Computed values

NbFCl⁻ formation by electron attachment to gas-phase NbFCl2 with loss of a neutral chlorine atom by PBE0-D3(BJ)//ωB97X-D3(BJ) (remark: not checked against measurements; a ground state's spin is unsure) → thermodynamic threshold (T = 0 K) 3.47 eV